Calculated properties

TaNO (I4₁md) | HSE06 | a-axis length 3.899 Å | c-axis lattice parameter 10.28 Å | mass per unit volume 8.966 g/cc | mean nearest-neighbour (NN) spacing 1.949 Å | shortest nearest-neighbor distance 1.941 Å
AlSiP (P3m1), Hg dopant on an Al site (next to 3 P and 1 Si), 1 out of 18 | r²SCAN | a-axis length 3.877 Å | c-axis lattice parameter 9.522 Å | average bond length at the dopant site (4 nearest neighbors) 2.521 Å | relative change in volume per atom 0.603 %
CuIrS₂ (P2₁/m), Ti dopant on an Ir site, 1 out of 8 | r²SCAN | a-axis length 6.126 Å | unit-cell parameter b 3.587 Å | c-axis lattice parameter 7.018 Å | average bond length at the dopant site (6 nearest neighbors) 2.510 Å | relative change in volume per atom -0.225 %
NdNiSb2 (P4/nmm) | PBEsol | a-axis length 4.326 Å | mass per unit volume 8.290 g/cc | mean nearest-neighbour (NN) spacing 2.822 Å | shortest nearest-neighbor distance 2.537 Å
Ca₂Pd₃Si (R3̄m), Ge dopant on a Si site, 12.5% Ge substitution | r²SCAN | a-axis length 5.603 Å | c-axis lattice parameter 12.08 Å | average bond length at the dopant site (6 nearest neighbors) 2.645 Å | relative change in volume per atom 0.363 %
double perovskite Sr₂AlNbO₆, Ga dopant on a Nb site, 1 out of 4 | r²SCAN | a-axis length 7.771 Å | average bond length at the dopant site (6 nearest neighbors) 1.985 Å | relative change in volume per atom -0.629 %
ScRhAs (P31m), P substituting for As (next to 6 Rh and 3 Sc), 1 in 9 | PBEsol | a-axis length 6.557 Å | c-axis lattice parameter 3.825 Å | average bond length at the dopant site (9 nearest neighbors) 2.516 Å | relative change in volume per atom -0.888 %
RaB₂PbO₆ (R3̄) | r²SCAN | a-axis length 5.150 Å | c-axis lattice parameter 18.60 Å